Calculations on La-doped wurtzite AlN with La on 16.7% of cation sites ((0001) growth plane, 0% biaxial strain, disorder represented by a single quasi-random Al40La8N48 supercell) with r2SCAN+rVV10 yield a density (ρ) of 4.183 g/cm^3, an effective polar phonon frequency perpendicular to the c axis of 522 1/cm and an effective frequency of polar phonons polarised along c of 479 1/cm.

Calculations on the reaction Me* → CH2* + H* (ligand's decomposition on a metal; following CH4 → Me* + H) on bare Mo(110) (1.12 nm² cell) with transition-state theory on RPBE//r2SCAN+rVV10 yield a log k (base 10, s⁻¹), 100 °C of 5.6, a log k (base 10, s⁻¹), 200 °C of 7.2, a log k (base 10, s⁻¹), 300 °C of 8.2 and a log k (base 10, s⁻¹), 400 °C of 9.0.

Calculations on a substrate-free ZrO2 film 6 cation layers thick, cut parallel to the (101) plane of the tetragonal P42/nmc crystal (planes indexed in a 3.6 × 3.6 × 5.2 Å lattice, bare surfaces, 2 gadolinium replacing zirconium and 1 oxygen vacancy per 45 Å² cell, dopants in the middle of the film) with r2SCAN on r2SCAN+rVV10 geometries (remark: not checked against measurements; the doped film is only metastable) yield an E_sol vs. Gd2O3 (bixbyite, consumed) and ZrO2 (monoclinic, released) of -0.166 eV per Gd and an absolute change in vacuum-level offset upon doping of 0.05 eV.

Calculations on tetragonal (P42/nmc) HfO2 with Zr on 50% of the cation sites, with the dopants filling adjacent cation planes in turn, normal to the polar phase's a axis (stress-free, Hf16Zr16O64 cell) with GGA-PBEsol (remark: not checked against measurements) yield a ⟨ε∞⟩ of 5.38.

Calculations on electron-impact dissociative attachment of NSi2H6 gas forming SiH3NSiH2 and H⁻ (parent molecule: disilylaminyl radical) with r2SCAN-D4//ωB97X-D3(BJ) (remark: not checked against measurements) yield a 0 K thermochemical limit for the reaction of 1.18 eV.

With r2SCAN+rVV10, we obtain for bis(ethylcyclopentadienyl)ruthenium adsorbed on Cu2O(100) with 5.6 bridging OH per nm² (a model of copper's native oxide) (1.43 nm² cell) (remark: not checked against measurements) a non-dissociative adsorption energy (negative if bound) of -1.11 eV.

Calculations on a Ga atom (neighbours O at 1.82, 1.84, 1.88 and 1.89 Å; nearest metal Zn at 3.05 Å; 2.28 Å from the defect) at interstitial H (charge +1; as a hydroxyl; nearest metals Ga at 2.3 Å, Zn at 2.6 Å, Ga at 2.7 Å, Zn at 2.9 Å and Zn at 3.1 Å) in a-Ga-Zn-O (cation ratio Ga:Zn = 1:5) with r²SCAN (remark: not checked against measurements; a learned potential made the glass; without the cell's charged background, about 0.2 eV higher per unit of positive charge; with the core hole its sign may differ) yield an initial-state Ga 1s core-level binding energy shift relative to the Ga average in the defect-free film of -0.02 eV and a Ga 1s BE shift (initial state only, same atom, defective minus pristine) of 0.41 eV.

Calculations on the reaction Ru(acac)(CO)2* → Ru(acac)(CO)* + CO* on Ru(0001) (acac: acetylacetonate) with harmonic transition-state theory on r2SCAN+rVV10//rev-vdW-DF2 (remark: the same calculation in rev-vdW-DF2 missed its lab check on barriers) yield a decadic logarithm of the forward rate coefficient in s⁻¹ at 200 °C of 10.5, a decadic logarithm of the forward rate coefficient in s⁻¹ at 300 °C of 11.3, a decadic logarithm of the forward rate coefficient in s⁻¹ at 400 °C of 11.8 and a log₁₀(k_−1/s⁻¹), reverse step, per site with θ = 1 for each reacting adsorbate, T = 300 °C of 10.9.

With transition-state theory with Eckart tunneling on PBE0-D3(BJ)//ωB97X-D3(BJ), we obtain for the gas-phase conversion of SiH3N(CH3)2 to SiH3NHNH2 via protonolysis by N2H4 with release of HN(CH3)2 (remark: the same calculation in ωB97M-V missed its lab check on rates) a log10 rate constant (cm3 molecule-1 s-1, 100 °C, high-P limit) of -26.4, a log10 rate constant (cm3 molecule-1 s-1, 200 °C, high-P limit) of -24.1, a log10 rate constant (cm3 molecule-1 s-1, 300 °C, high-P limit) of -22.5 and a log10 rate constant (cm3 molecule-1 s-1, 400 °C, high-P limit) of -21.3.

Calculations on the gas-phase dissociative ionization e⁻ + AlMe2Cl → AlMeCl + CH3⁺ + 2 e⁻ with B2GP-PLYP-D3(BJ)//ωB97X-D3(BJ) (remark: not checked against measurements) yield a 0 K thermochemical limit for the reaction of 13.24 eV.

With r2SCAN+rVV10 on rev-vdW-DF2 geometries, we obtain for an ordered monolayer of the thiol C11H24OS (R-SH → RS* + H*, R = 11-hydroxyundecyl, H* on a surface anion) on TiO2(101) (anatase, clean surface) (molecular coverage 3.45 nm⁻², 2 per periodic cell) (remark: this kind of calculation missed its lab check; such changes were mostly too negative; protons moved, so the layer isn't quite the equation's product) a ΔWF upon coating (vacuum-level offset, band bending not included) of -0.76 eV.

With B2GP-PLYP-D3(BJ)//ωB97X-D3(BJ), we obtain for gaseous BBr3(SMe2) (name: tribromo(dimethyl sulfide)boron) (remark: not checked against measurements) an ionisation energy (vertical) of 9.38 eV, an AEA to a weakly bound anionic complex of fragments of 0.99 eV and a VDE of the anion (dissociated into weakly bound fragments) of 4.45 eV.